First-principles data

Calculations on a pair made of oxygen-site carbon and hafnium-site niobium in monoclinic hafnium(IV) oxide (charge +2, spin 1/2, on the O site with 3 Hf at a mean 2.08 Å, about C1 symmetry, nucleus: Hf with 7 O at 2.04 to 2.29 Å, 3.06 Å from the atom with the most spin) with DD-PBE0 on HSE06 geometries yield a net spin on the atom (in its Voronoi cell) of 0.006 electrons.